Relaxed structures from a DFT study of the reaction IrCl(CO)3* + O* → IrCl(CO)2* + CO2* on Ir(111) precovered with 7.8 O per nm²

They can include metastable forms and reference structures, such as a clean host or a free molecule. Learned potentials proposed many of the starting structures, and made any amorphous part.

A slab (Ir96O8), relaxed in rev-vdW-DF2 with the first 64 atoms held:
104
Lattice="10.9144 0 0 -5.4572 9.4522 0 0 0 30" pbc="T T F"
Ir 1.364 0.788 6
Ir 4.093 0.788 6
Ir 6.822 0.788 6
Ir 9.55 0.788 6
Ir 0 3.151 6
Ir 2.729 3.151 6
Ir 5.457 3.151 6
Ir 8.186 3.151 6
Ir -1.364 5.514 6
Ir 1.364 5.514 6
Ir 4.093 5.514 6
Ir 6.822 5.514 6
Ir -2.729 7.877 6
Ir 0 7.877 6
Ir 2.729 7.877 6
Ir 5.457 7.877 6
Ir 0 0 8.228
Ir 2.729 0 8.228
Ir 5.457 0 8.228
Ir 8.186 0 8.228
Ir -1.364 2.363 8.228
Ir 1.364 2.363 8.228
Ir 4.093 2.363 8.228
Ir 6.822 2.363 8.228
Ir -2.729 4.726 8.228
Ir 0 4.726 8.228
Ir 2.729 4.726 8.228
Ir 5.457 4.726 8.228
Ir -4.093 7.089 8.228
Ir -1.364 7.089 8.228
Ir 1.364 7.089 8.228
Ir 4.093 7.089 8.228
Ir 0 1.575 10.456
Ir 2.729 1.575 10.456
Ir 5.457 1.575 10.456
Ir 8.186 1.575 10.456
Ir -1.364 3.938 10.456
Ir 1.364 3.938 10.456
Ir 4.093 3.938 10.456
Ir 6.822 3.938 10.456
Ir -2.729 6.301 10.456
Ir 0 6.301 10.456
Ir 2.729 6.301 10.456
Ir 5.457 6.301 10.456
Ir -4.093 8.665 10.456
Ir -1.364 8.665 10.456
Ir 1.364 8.665 10.456
Ir 4.093 8.665 10.456
Ir 1.364 0.788 12.684
Ir 4.093 0.788 12.684
Ir 6.822 0.788 12.684
Ir 9.55 0.788 12.684
Ir 0 3.151 12.684
Ir 2.729 3.151 12.684
Ir 5.457 3.151 12.684
Ir 8.186 3.151 12.684
Ir -1.364 5.514 12.684
Ir 1.364 5.514 12.684
Ir 4.093 5.514 12.684
Ir 6.822 5.514 12.684
Ir -2.729 7.877 12.684
Ir 0 7.877 12.684
Ir 2.729 7.877 12.684
Ir 5.457 7.877 12.684
Ir 5.456 0.003 14.941
Ir 1.365 2.381 14.89
Ir 4.113 2.374 14.918
Ir 6.827 2.369 14.858
Ir 9.534 2.352 14.888
Ir 0.003 4.739 14.89
Ir 2.744 4.729 14.918
Ir 5.46 4.746 14.9
Ir 8.173 4.735 14.909
Ir -1.351 7.078 14.895
Ir 1.371 7.096 14.927
Ir 4.076 7.083 14.898
Ir 6.806 7.076 14.898
Ir -2.728 9.432 14.923
Ir 2.734 9.439 14.922
Ir 5.461 9.435 14.909
Ir -0.003 1.63 17.054
Ir 2.687 1.6 17.057
Ir 8.249 1.626 17.126
Ir -1.41 3.912 17.06
Ir 1.32 3.863 17.116
Ir 6.881 3.98 17.145
Ir -2.738 6.225 17.13
Ir 5.432 1.593 17.175
Ir 4.076 3.871 17.186
Ir -0.055 6.206 17.171
Ir 2.722 6.243 17.228
Ir 5.505 6.295 17.189
Ir -4.079 8.732 17.174
Ir -1.403 8.709 17.166
Ir 1.374 8.693 17.19
Ir 4.162 8.746 17.179
O 6.893 0.89 18.427
O 5.539 3.182 18.44
O -2.737 7.81 18.416
O -0.058 7.854 18.407
O 2.776 7.924 18.408
O 1.271 5.336 18.478
O 4.131 5.444 18.453
O 5.501 7.942 18.466
